Calculated properties

Calculations on the reaction Al(CH3)3* → Al(CH3)2* + CH3* on Al/Sc-terminated Al3Sc(111) precovered with 2.5 Me-amd per nm² (2.03 nm² cell, Me-amd: N,N'-dimethylacetamidinate) with harmonic transition-state theory on r2SCAN+rVV10//rev-vdW-DF2 (remark: the same calculation in rev-vdW-DF2 missed its lab check on clean surfaces' barriers; the layer rearranges into a higher form than its reference, and a lower one may exist; the barrier may be too high, as the path starts above the reactants' lowest state; the surface itself rearranges) yield a 200 °C forward rate constant, log10(k/s⁻¹) of 3.1, a 300 °C forward rate constant, log10(k/s⁻¹) of 4.6 and a 400 °C forward rate constant, log10(k/s⁻¹) of 5.7.
With r2SCAN+rVV10, we obtain for the reaction O-Co(C5H5)* + MeOH → O-Co(OMe)* + CpH (co-reactant's ligand exchange; following O-H* + CoCp2 → O-Co(C5H5)* + CpH; the grafted Co is bonded to one O and one OH of the surface) on SiO$_2$(101) surface (α-cristobalite) bearing 4.9 OH/nm² as single silanols (1.63 nm² simulation cell) (remark: its electronic state is in doubt; the reference surface isn't in its lowest form; the reference surface relaxed to a lower form) a zero-point energy correction to the activation energy from the adsorbed state of -0.18 eV and a zero-point energy correction to the adsorption energy before reaction of 0.10 eV.
With HSE06, we obtain for an extra oxygen atom in an interstitial position near the Al$_2$O$_3$/SiC(0001) boundary (4H polytype) (0.4 Å into the amorphous Al2O3 from interface 2, the C face, (000-1), of 4H-SiC against Al2O3, bonded to 3 Si at charge +2, bonded to 2 Al + 1 C at charge -2) (remark: one site in one model; includes a wider rearrangement of the stack; the defect moves or rebonds away from this site; its depth differs with its charge; this method missed its lab check) an effective electron correlation energy, U_eff, of the defect in charge state +1 of -0.66 eV.
With r2SCAN+rVV10, we obtain for O$_2$ on clean Ag(111) (molecular adsorption, coverage 0.87 nm⁻²) a min. d(O–Ag), adsorbate O to surface Ag of 2.34 Å and a maximum adsorption-induced O–O bond length change of 0.079 Å.
Calculations on interstitial O$_2$ in a-InGaZnO with In:Ga:Zn = 1:1:2 (at a site beside a void where it rests at charge 0 as a triplet O2 molecule, with O bonded to Zn at 2.38 Å, Zn at 2.41 Å, and O bonded to no metal, Fermi level at the conduction band minimum, against O2 gas) with HSE06 (relaxed in HSE06) (remark: a learned potential made the glass; not checked against measurements, and a related check on crystals missed; without dispersion; one site in one model) yield a formation energy of the defect in the 0 charge state of 1.77 eV, a formation energy of the defect in the -1 charge state of 1.12 eV and a formation energy of the defect in the -2 charge state of 0.35 eV.
Calculations on Sn on Ga's site next to Zn on Ga's site in InGaZnO4 (P2/m) (with its cations ordered, net spin 1 μB at charge +1 and 0 μB at charge 0) with DD-r2SCAN yield a ΔQ (+1/0) of 3.32 amu^½ Å and a maximum atomic displacement between charge states +1 and 0 of 0.19 Å.
Calculations on the aqueous oxidation of the Si-P bond of Si(OH)3-PH2 (a cluster model of phosphorus-doped silicon) by H2O2 (stepwise oxidative pathway, 1 M etchant, 3 added explicit waters) with DLPNO-CCSD(T)/CBS//B3LYP-D4 plus ωB97M-V/SMD solvation (remark: this method missed its lab check) yield a Gibbs free energy of the reactant complex relative to the separated reactants at 25 °C of 24.4 kJ/mol, a Gibbs free energy of the intermediate (adduct) relative to the separated reactants at 25 °C of 92.1 kJ/mol, a ΔG of the second saddle point relative to separated reactants, P-O bond formation, Si-P and O-O bond rupture, 2 H transfers, 25 °C of 108.5 kJ/mol and a relative free energy of the product complex (PC) at 25 °C, with the sum of the isolated reactants set to zero of -421.7 kJ/mol.
Calculations on an O atom (bonded to 3 Ga; 3.85 Å from the defect) at interstitial H (charge -1; as H on metal; nearest metals Ga at 1.7 Å, In at 2.1 Å, Ga at 2.5 Å, Ga at 3.1 Å and Ga at 3.4 Å) in amorphous indium-gallium oxide (1:2 In:Ga) with LAK on r2SCAN geometries (remark: such values missed their lab check; a learned potential made the glass; usually not the lowest form at this charge) yield a ¹⁷O C_Q of 5.59 MHz.